Simulation summary

amorphous-phase InGaZnO₄, O atom (bonded to 1 In, 1 Ga and 1 Zn; 3.04 Å from the defect) at an O vacancy (charge 0; the missing O was bonded to 1 In, 1 Ga and 1 Zn; nearest metals Ga at 1.7 Å, Zn at 1.8 Å, In at 2.4 Å, Zn at 3.2 Å and In at 3.4 Å) by r²SCAN (remark: not checked against measurements; a learned potential made the glass; with the core hole its sign may differ) → O 1s binding energy shift in the initial-state approximation, relative to the O mean in the pristine film -0.23 eV, O 1s binding energy shift without final-state effects, relative to the same atom in the absence of the defect -0.12 eV